{"compound": "O4TiV", "space_group": "P2", "method": "DFT-PBE", "net magnetic moment μ [μB/atom]": 0.17}
{"compound": "ferrite (elemental iron)", "system": "relaxed from bcc", "method": "DFT (LDA)", "net magnetic moment μ [μB/atom]": 2.19, "observed": "saturation moment per atom = 2.22 μB (ground state)"}
{"compound": "FeLaNaO6Ta", "space_group": "F-43m", "method": "PBEsol+U", "net magnetic moment μ [μB/atom]": 0.50}
{"compound": "Ca2HfRuO6", "space_group": "I4/m", "method": "DFT-PBEsol", "net magnetic moment μ [μB/atom]": 0.20}
{"compound": "Ba2FeNbO6 (barium ferroniobate)", "space_group": "P4/mmm", "system": "ferromagnetic (110) planes stacked antiferromagnetically", "method": "DFT (r2SCAN)", "net magnetic moment μ [μB/atom]": 0.00}
{"compound": "ScBiFe2O6", "space_group": "R3", "system": "-4.5% biaxial strain in the (0001) plane", "method": "DFT (LDA)", "remark": "doubtful: the run may have ended in a false, metastable or unconverged electronic or spin state", "net magnetic moment μ [μB/atom]": 0.56}
{"compound": "Co2RhRu", "space_group": "R-3m", "method": "RPBE", "net magnetic moment μ [μB/atom]": 0.76}
{"compound": "Co3Fe4Ni", "space_group": "P4/mmm", "system": "uniaxial [110] strain of +0.5%", "method": "WC", "net magnetic moment μ [μB/atom]": 2.12}